Calculated properties

## Y₃Pt₄ in R-3, Ag substitutional on Pt (site 1 of 3), 1 in every 16 substituted
r2SCAN meta-GGA results
DOS near EF (about ±0.4 eV): 0.442 states/eV per atom

## α-NaAlO2 in R-3m, (11-20) surface, 4.3 Å film
PBEsol+D3(BJ) results
ionization potential (IP): 4.65 eV